DFT results

## antiferrodistortive SrTiO3, Ru_Ti, charge -1, spin 1/2, about C4h symmetry, nucleus: Ru with 6 O at 1.99 to 2.03 Å, part of the defect and with the most spin
HSE06 results
remark: transition-metal guests' couplings missed their lab check; some of the distortion may be the host's own; the orbital term is left out, and may be large
principal ¹⁰¹Ru hyperfine value (smallest in size): 44.0 MHz
principal ¹⁰¹Ru hyperfine value (middle in size): 44.0 MHz
principal ¹⁰¹Ru hyperfine value (largest in size): 152 MHz
core-polarization part of the isotropic ¹⁰¹Ru hyperfine coupling: 21.4 MHz